Calculated properties

r2SCAN-D4//ωB97X-D3(BJ) run on gas-phase dissociative ionization e⁻ + SbMe2(NEtMe) → SbMe2⁺ + NEtMe + 2 e⁻ (remark: not checked against measurements) finished: thermochemical threshold at 0 K = 9.56 eV
PBEsol on HSE06 geometries run on gallium(III) nitride (GaN), V_N–Zn_Ga pair, q = +1, S = 1/2, approximate Cs symmetry (remark: this charge is never the stable one) finished: combined contribution of all gallium atoms to the net spin magnetisation = 0.55 electrons, combined contribution of all nitrogen atoms to the net spin magnetisation = 0.37 electrons, combined contribution of all zinc atoms to the net spin magnetisation = 0.08 electrons